Q: What does r2SCAN+rVV10 give for In3Se4 (R-3m) (at 300 K) (remark: metallic, and in good metals electrons carry most of the heat; the lattice part leaves out scattering by electrons, so may be too high)?
A: The κe at room temperature (Wiedemann–Franz, r2SCAN) is 7.4 W/mK, the lattice thermal conductivity along the a axis is 1.1 W/mK, the κL along b is 1.1 W/mK and the c-axis lattice thermal conductivity is 0.48 W/mK.

Q: What does r2SCAN+rVV10 give for InSb-IV (Cmcm) (at 300 K) (remark: metallic, and in good metals electrons carry most of the heat; the lattice part leaves out scattering by electrons, so may be too high)?
A: The κe at room temperature (Wiedemann–Franz, r2SCAN) is 26 W/mK, the a-axis lattice thermal conductivity of a single 100 nm grain is 2.7 W/mK, the lattice thermal conductivity along the b axis within a single 100 nm grain is 1.4 W/mK and the κL along c in a single 100 nm grain is 0.34 W/mK.

Q: What does r²SCAN give for Zr3O (R-3c) (at 300 K) (remark: metallic, and in good metals electrons carry most of the heat; the lattice part leaves out scattering by electrons, so may be too high)?
A: The electronic part of the thermal conductivity at room temperature derived from the electrical resistivity via the W–F law is 13 W/mK, the lattice thermal conductivity is 16 W/mK, the kL (no isotope scattering) is 18 W/mK, the lattice thermal conductivity at a grain size of 100 nm is 11 W/mK, the phonon thermal diffusivity is 8.0 mm²/s, the CV/V is 2.05 MJ/(m³ K) and the heat-capacity-weighted mean anharmonic linewidth relative to frequency (%) is 0.47.

Q: What does r²SCAN give for SnCu3 (P63/mmc) (at 300 K) (remark: metallic, and in good metals electrons carry most of the heat; the lattice part leaves out scattering by electrons, so may be too high)?
A: The electronic part of the thermal conductivity at room temperature derived from the electrical resistivity via the W–F law is 100 W/mK, the lattice thermal conductivity is 1.9 W/mK, the kL (no isotope scattering) is 1.9 W/mK, the lattice thermal conductivity at a grain size of 100 nm is 1.6 W/mK, the phonon thermal diffusivity is 0.68 mm²/s, the CV/V is 2.84 MJ/(m³ K) and the heat-capacity-weighted mean anharmonic linewidth relative to frequency (%) is 5.7.
In experiments on SnCu3 (phase not stated), the thermal conductivity is 70.4 W/(m K).

Q: What does r²SCAN give for RhTi2 (I4/mmm) (at 300 K) (remark: metallic, and in good metals electrons carry most of the heat; the lattice part leaves out scattering by electrons, so may be too high)?
A: The electronic part of the thermal conductivity at room temperature derived from the electrical resistivity via the W–F law is 75 W/mK, the lattice thermal conductivity along the a axis is 33 W/mK, the κL along b is 33 W/mK and the c-axis lattice thermal conductivity is 18 W/mK.

Q: What does r²SCAN give for monoclinic Pt3Si (at 300 K) (remark: metallic, and in good metals electrons carry most of the heat; the lattice part leaves out scattering by electrons, so may be too high)?
A: The electronic part of the thermal conductivity at room temperature derived from the electrical resistivity via the W–F law is 26 W/mK, the lattice thermal conductivity along the a axis is 3.4 W/mK, the κL along b is 2.0 W/mK and the c-axis lattice thermal conductivity is 3.0 W/mK.

Q: What does r²SCAN give for AlTa3C2 MAX phase (at 300 K) (remark: metallic, and in good metals electrons carry most of the heat; the lattice part leaves out scattering by electrons, so may be too high)?
A: The electronic part of the thermal conductivity at room temperature derived from the electrical resistivity via the W–F law is 28 W/mK, the lattice thermal conductivity is 40 W/mK, the kL (no isotope scattering) is 41 W/mK, the lattice thermal conductivity at a grain size of 100 nm is 19 W/mK, the phonon thermal diffusivity is 17 mm²/s, the CV/V is 2.44 MJ/(m³ K) and the heat-capacity-weighted mean anharmonic linewidth relative to frequency (%) is 0.28.

Task: estimate the r²SCAN result for FeAl6 (Cmcm) (at 300 K) (remark: metallic, and in good metals electrons carry most of the heat; the lattice part leaves out scattering by electrons, so may be too high).
Answer: electronic part of the thermal conductivity at room temperature derived from the electrical resistivity via the W–F law 18 W/mK, lattice thermal conductivity 4.2 W/mK, kL (no isotope scattering) 4.2 W/mK, lattice thermal conductivity at a grain size of 100 nm 3.4 W/mK, phonon thermal diffusivity 1.7 mm²/s, CV/V 2.47 MJ/(m³ K) and heat-capacity-weighted mean anharmonic linewidth relative to frequency (%) 2.6

Q: What does r²SCAN give for kagome Sn2Fe3 (at 300 K) (remark: metallic, and in good metals electrons carry most of the heat; the lattice part leaves out scattering by electrons, so may be too high)?
A: The Wiedemann–Franz estimate of the electron thermal conductivity in PBEsol at room temperature is 14 W/mK, the lattice thermal conductivity is 1.7 W/mK, the kL (no isotope scattering) is 1.7 W/mK, the lattice thermal conductivity at a grain size of 100 nm is 1.5 W/mK, the phonon thermal diffusivity is 0.71 mm²/s, the CV/V is 2.39 MJ/(m³ K) and the heat-capacity-weighted mean anharmonic linewidth relative to frequency (%) is 3.1.

Q: What does r²SCAN give for omega-Zr (P6/mmm) (at 300 K) (remark: metallic, and in good metals electrons carry most of the heat; the lattice part leaves out scattering by electrons, so may be too high)?
A: The electronic part of the thermal conductivity at room temperature derived from the electrical resistivity via the W–F law is 18 W/mK, the lattice thermal conductivity is 11 W/mK, the kL (no isotope scattering) is 13 W/mK, the lattice thermal conductivity at a grain size of 100 nm is 8.3 W/mK, the phonon thermal diffusivity is 6.6 mm²/s, the CV/V is 1.73 MJ/(m³ K) and the heat-capacity-weighted mean anharmonic linewidth relative to frequency (%) is 1.3.
As measured, Zr (α, P63/mmc) has a thermal conductivity of 22.7 W/(m K) (300 K).

Task: estimate the r²SCAN result for Ir3Si (I4/mcm) (at 300 K) (remark: metallic, and in good metals electrons carry most of the heat; the lattice part leaves out scattering by electrons, so may be too high).
Answer: electronic part of the thermal conductivity at room temperature derived from the electrical resistivity via the W–F law 9.3 W/mK, lattice thermal conductivity 5.0 W/mK, kL (no isotope scattering) 5.0 W/mK, lattice thermal conductivity at a grain size of 100 nm 4.1 W/mK, phonon thermal diffusivity 1.8 mm²/s, CV/V 2.79 MJ/(m³ K) and heat-capacity-weighted mean anharmonic linewidth relative to frequency (%) 1.5

Task: estimate the r²SCAN result for TaRu7 (P-6m2) (at 300 K) (remark: metallic, and in good metals electrons carry most of the heat; the lattice part leaves out scattering by electrons, so may be too high).
Answer: electronic part of the thermal conductivity at room temperature derived from the electrical resistivity via the W–F law 31 W/mK, lattice thermal conductivity 13 W/mK, kL (no isotope scattering) 15 W/mK, lattice thermal conductivity at a grain size of 100 nm 9.2 W/mK, phonon thermal diffusivity 4.6 mm²/s, CV/V 2.78 MJ/(m³ K) and heat-capacity-weighted mean anharmonic linewidth relative to frequency (%) 0.33

Task: estimate the r2SCAN+rVV10 result for zirconium tritelluride (P21/m) (at 300 K) (remark: metallic, and in good metals electrons carry most of the heat; the lattice part leaves out scattering by electrons, so may be too high).
Answer: Wiedemann-Franz electronic thermal conductivity κel at room temperature in PBEsol with spin-orbit coupling 18 W/mK, lattice thermal conductivity 4.0 W/mK, kL (no isotope scattering) 4.1 W/mK, lattice thermal conductivity at a grain size of 100 nm 2.8 W/mK, phonon thermal diffusivity 2.9 mm²/s, CV/V 1.36 MJ/(m³ K) and heat-capacity-weighted mean anharmonic linewidth relative to frequency (%) 2.0

Q: What does r²SCAN give for Ti7SiN8 (Fm-3m) (at 300 K) (remark: metallic, and in good metals electrons carry most of the heat; the lattice part leaves out scattering by electrons, so may be too high)?
A: The electronic part of the thermal conductivity at room temperature derived from the electrical resistivity via the W–F law is 21 W/mK, the lattice thermal conductivity is 18 W/mK, the kL (no isotope scattering) is 19 W/mK, the lattice thermal conductivity at a grain size of 100 nm is 8.8 W/mK, the phonon thermal diffusivity is 5.6 mm²/s, the CV/V is 3.27 MJ/(m³ K) and the heat-capacity-weighted mean anharmonic linewidth relative to frequency (%) is 2.5.

Q: What does r²SCAN give for D019 Fe3Sn (P63/mmc) (at 300 K) (remark: metallic, and in good metals electrons carry most of the heat; the lattice part leaves out scattering by electrons, so may be too high)?
A: The Wiedemann–Franz estimate of the electron thermal conductivity in PBEsol at room temperature is 35 W/mK, the lattice thermal conductivity is 2.4 W/mK, the kL (no isotope scattering) is 2.4 W/mK, the lattice thermal conductivity at a grain size of 100 nm is 1.9 W/mK, the phonon thermal diffusivity is 0.86 mm²/s, the CV/V is 2.75 MJ/(m³ K) and the heat-capacity-weighted mean anharmonic linewidth relative to frequency (%) is 4.7.

Q: What does r²SCAN give for VAu2 (Immm) (at 300 K) (remark: metallic, and in good metals electrons carry most of the heat; the lattice part leaves out scattering by electrons, so may be too high)?
A: The Wiedemann–Franz estimate of the electron thermal conductivity in PBEsol at room temperature is 18 W/mK, the lattice thermal conductivity is 6.9 W/mK, the kL (no isotope scattering) is 6.9 W/mK, the lattice thermal conductivity at a grain size of 100 nm is 4.9 W/mK, the phonon thermal diffusivity is 2.9 mm²/s, the CV/V is 2.39 MJ/(m³ K) and the heat-capacity-weighted mean anharmonic linewidth relative to frequency (%) is 1.1.

Task: estimate the r²SCAN result for luberoite (Pt5Se4) (at 300 K) (remark: metallic, and in good metals electrons carry most of the heat; the lattice part leaves out scattering by electrons, so may be too high).
Answer: Wiedemann–Franz estimate of the electron thermal conductivity in PBEsol at room temperature 33 W/mK, lattice thermal conductivity along the a axis 9.9 W/mK, κL along b 13 W/mK and c-axis lattice thermal conductivity 4.4 W/mK

Q: What does r²SCAN give for inverse perovskite InSc3N (at 300 K) (remark: metallic, and in good metals electrons carry most of the heat; the lattice part leaves out scattering by electrons, so may be too high)?
A: The electronic part of the thermal conductivity at room temperature derived from the electrical resistivity via the W–F law is 34 W/mK, the lattice thermal conductivity is 16 W/mK, the kL (no isotope scattering) is 16 W/mK, the lattice thermal conductivity at a grain size of 100 nm is 10 W/mK, the phonon thermal diffusivity is 8.0 mm²/s, the CV/V is 2.05 MJ/(m³ K) and the heat-capacity-weighted mean anharmonic linewidth relative to frequency (%) is 0.51.

Task: estimate the r²SCAN result for Ti6O (P-31m) (at 300 K) (remark: metallic, and in good metals electrons carry most of the heat; the lattice part leaves out scattering by electrons, so may be too high).
Answer: electronic part of the thermal conductivity at room temperature derived from the electrical resistivity via the W–F law 11 W/mK, a-axis lattice thermal conductivity of a single 100 nm grain 10 W/mK, lattice thermal conductivity along the b axis within a single 100 nm grain 10 W/mK and κL along c in a single 100 nm grain 12 W/mK

Task: estimate the r²SCAN result for MoPt2-type VPt2 (Immm) (at 300 K) (remark: metallic, and in good metals electrons carry most of the heat; the lattice part leaves out scattering by electrons, so may be too high).
Answer: Wiedemann–Franz estimate of the electron thermal conductivity in PBEsol at room temperature 55 W/mK, lattice thermal conductivity 9.3 W/mK, kL (no isotope scattering) 9.4 W/mK, lattice thermal conductivity at a grain size of 100 nm 6.8 W/mK, phonon thermal diffusivity 3.4 mm²/s, CV/V 2.71 MJ/(m³ K) and heat-capacity-weighted mean anharmonic linewidth relative to frequency (%) 0.94

Task: estimate the r²SCAN result for Nb3B4 (Immm) (at 300 K) (remark: metallic, and in good metals electrons carry most of the heat; the lattice part leaves out scattering by electrons, so may be too high).
Answer: electronic part of the thermal conductivity at room temperature derived from the electrical resistivity via the W–F law 74 W/mK, lattice thermal conductivity 89 W/mK, kL (no isotope scattering) 93 W/mK, lattice thermal conductivity at a grain size of 100 nm 33 W/mK, phonon thermal diffusivity 32 mm²/s, CV/V 2.76 MJ/(m³ K) and heat-capacity-weighted mean anharmonic linewidth relative to frequency (%) 0.28
Experiment gives it a thermal conductivity of 20.5 W/(m K) (300 K).

Q: What does r²SCAN give for η-Ni3Ti (P63/mmc) (at 300 K) (remark: metallic, and in good metals electrons carry most of the heat; the lattice part leaves out scattering by electrons, so may be too high)?
A: The electronic part of the thermal conductivity at room temperature derived from the electrical resistivity via the W–F law is 31 W/mK, the lattice thermal conductivity is 17 W/mK, the kL (no isotope scattering) is 19 W/mK, the lattice thermal conductivity at a grain size of 100 nm is 12 W/mK, the phonon thermal diffusivity is 5.0 mm²/s, the CV/V is 3.32 MJ/(m³ K) and the heat-capacity-weighted mean anharmonic linewidth relative to frequency (%) is 0.38.

Q: What does r²SCAN give for trinickel boride (Pnma) (at 300 K) (remark: metallic, and in good metals electrons carry most of the heat; the lattice part leaves out scattering by electrons, so may be too high)?
A: The electronic part of the thermal conductivity at room temperature derived from the electrical resistivity via the W–F law is 43 W/mK, the lattice thermal conductivity is 6.8 W/mK, the kL (no isotope scattering) is 7.0 W/mK, the lattice thermal conductivity at a grain size of 100 nm is 5.1 W/mK, the phonon thermal diffusivity is 1.8 mm²/s, the CV/V is 3.79 MJ/(m³ K) and the heat-capacity-weighted mean anharmonic linewidth relative to frequency (%) is 1.6.
When Ni3B (Pnma) is measured, the thermal conductivity is 41.8 W/(m K).

Q: What does r²SCAN give for MoTaN (P4/nmm) (at 300 K) (remark: metallic, and in good metals electrons carry most of the heat; the lattice part leaves out scattering by electrons, so may be too high)?
A: The Wiedemann-Franz electronic thermal conductivity κel at room temperature in PBEsol with spin-orbit coupling is 63 W/mK, the lattice thermal conductivity is 42 W/mK, the kL (no isotope scattering) is 51 W/mK, the lattice thermal conductivity at a grain size of 100 nm is 22 W/mK, the phonon thermal diffusivity is 15 mm²/s, the CV/V is 2.74 MJ/(m³ K) and the heat-capacity-weighted mean anharmonic linewidth relative to frequency (%) is 0.24.